GGA-PBEsol run on LaPd4Sn2 (I4/mcm), (101)-oriented surface, 14.6 Å film finished: surface energy = 1.32 J/m2
PET-OMat-S (machine-learned potential) run on α-Cr, (311)-oriented surface, 6.4 Å film finished: surface energy = 3.54 J/m2 [expt.: Cr (bcc, Im-3m): mean surface energy = 2.32 J/m² (value for 0 K)]
r²SCAN run on Rh5Ge2Si (Pbam), (100)-oriented surface, 5.4 Å film finished: surface energy = 1.74 J/m2
LDA run on BeGeAs2 (I-42d), (110) surface, 11.4 Å film (remark: doubtful: it includes the strain energy of another functional's geometry) finished: surface energy = 1.11 J/m2
r²SCAN run on anatase HfO2, (110)-oriented surface, 8.4 Å film finished: surface energy = 1.89 J/m2
HSE run on BaZnOS (Pca21), (100)-oriented surface, 12.5 Å film finished: surface energy = 0.35 J/m2
HISS run on VMo4 (C2/m), (100) surface, 18.9 Å film (remark: doubtful: it includes the strain energy of another functional's geometry) finished: surface energy = 3.39 J/m2
MACE-MPA-0 (machine-learned potential) run on rutile-type RuO2, (100)-oriented surface, 11.2 Å film finished: surface energy = 1.31 J/m2
PET-MAD-S 1.6 (machine-learned potential) run on SrIn5 (P6/mmm), (10-10)-oriented surface, 9.0 Å film finished: surface energy = 0.58 J/m2
PET-OMAD-S (machine-learned potential) run on KHg2AlS4 (I222), (010) surface, 11.2 Å film finished: surface energy = 0.15 J/m2
optPBE-vdW run on CsCaSbCl6 (P312), (11-20)-oriented surface, 10.5 Å film (remark: doubtful: it includes the strain energy of another functional's geometry) finished: surface energy = 0.28 J/m2
GGA-PBEsol run on Au3Sn2Sb2 (C2/m), (110)-oriented surface, 4.0 Å film finished: surface energy = 0.56 J/m2
r²SCAN+SOC run on Ti4TaAl5 (P2/m), (110)-oriented surface, 5.2 Å film finished: surface energy = 2.23 J/m2
HSE run on Ni3GeSi2 (P21/m), (001)-oriented surface, 7.9 Å film (remark: doubtful: it includes the strain energy of another functional's geometry) finished: surface energy = 1.90 J/m2
HSE run on AcHO2 (P21/m), (100)-oriented surface, 4.3 Å film finished: surface energy = 0.46 J/m2
GGA-PBEsol run on U2Pd2In (P4/mbm), (100) surface, 7.5 Å film finished: surface energy = 1.52 J/m2
r²SCAN run on Nb6WRh (I4/mmm), (100) surface, 9.1 Å film finished: surface energy = 2.47 J/m2
r²SCAN run on Ti3Pd4In2 (P-3m1), (10-10)-oriented surface, 3.8 Å film finished: surface energy = 1.55 J/m2
r²SCAN run on Zn2CdO3 (Cmc21), (110)-oriented surface, 10.1 Å film finished: surface energy = 1.07 J/m2
HSE run on LaNiO6I (P312), (11-20)-oriented surface, 7.8 Å film finished: surface energy = 1.56 J/m2
LDA run on YScAgCu (F-43m), (110)-oriented surface, 4.8 Å film (remark: doubtful: it includes the strain energy of another functional's geometry) finished: surface energy = 1.38 J/m2
HISS run on AgZn2GaO4 (I-42m), (100)-oriented surface, 12.0 Å film (remark: doubtful: it includes the strain energy of another functional's geometry) finished: surface energy = 1.30 J/m2
GGA-PBEsol run on Co4ZnGa3 (R-3m), (11-20)-oriented surface, 10.0 Å film finished: surface energy = 2.01 J/m2
r²SCAN run on Mn2CoZn (F-43m), (110) surface, 8.0 Å film (remark: doubtful: it includes the strain energy of another functional's geometry) finished: surface energy = 1.53 J/m2